compound & symmetry & theory & depth of the highest occupied state below the vacuum level in an isolated layer [eV] & ΔE_vac across an isolated layer [eV] & calculated band gap shift of the free-standing single layer relative to the bulk [eV] & net magnetic moment per unit area of a freestanding monolayer [μB per nm²] & exfoliation energy [meV Å⁻²] \\
\hline
trigonal BiLa₂I₂ & P3̄m1, no. 164 & vdW-DF-cx & 3.89 & 0.00 & 0.00 & 0 & 13.6 \\
rhombohedral LaHCl & R3̄m, no. 166 & vdW-DF-cx & 3.65 & 0.00 & 0.00 & 0 & 13.7 \\